First-principles data

oxygen vacancy containing a single hydrogen atom, amorphous InGaZnO$_4$, 3 K/ps cooling, total charge +1, r(In–H) = 1.85 Å, r(H···O) = 2.52 Å to the nearest O; r²SCAN (remark: a learned potential made the glass; this method's wavenumbers just missed their lab check); maximum harmonic vibrational wavenumber of H: 1367 1/cm; Bader atomic charge of H: -0.45 e